With r2SCAN, we obtain for AuAg$_2$AsSe$_4$ (I$\bar{4}$) a minimum optical phonon frequency ω$_{min}$ at the Γ point (imaginary modes negative) of -30.65 cm⁻¹.

With PBEsol, we obtain for Zn$_2$GeSiSbP$_3$ (P1) (on the lattice of Zn2SnSiSbP3) a minimum optical phonon frequency ω$_{min}$ at the Γ point (imaginary modes negative) of 82.61 cm⁻¹.